Calculated properties

Formula, Space group, System, Method, Mean atomic volume [Å3/atom]
Ca4NPSe, "Cmcm, no. 63", -, GGA-PBEsol, 22.2
Y3LuCo4, Cm, at 7.5 GPa, r²SCAN, 18.1
AgTlGeF6, P312, -1.5% biaxial strain in the (0001) plane, r²SCAN, 17.8
Ti2CuSbP2, "Pmm2, no. 25", -, PET-OMAD-S (machine-learned potential), 15.7
Zn5S2Se2Te, "R3m, no. 160", -, Stillinger-Weber (force field), 23.0
potassium silver hafnium fluoride (KAgHfF6), "P312, no. 149", -, HSE06, 19.2
potassium indium selenide (KInSe), "Cmcm, no. 63", -, GGA-PBEsol, 27.8
Lu2N, R-3m, -, GGA-PBEsol, 18.0
CdBe3STe3, R3m, -, B1WC, 22.5
aluminum zirconium indium carbide (AlZr4InC2), "P-6m2, no. 187", -, HSEsol, 17.4
rubidium lithium gallium sulfide (RbLiGa2S4), "I-4, no. 82", -, PET-OMAD-S (machine-learned potential), 23.3
Al2GaP2Sb, "I-4m2, no. 119", pressurized to 2 GPa, r²SCAN, 22.6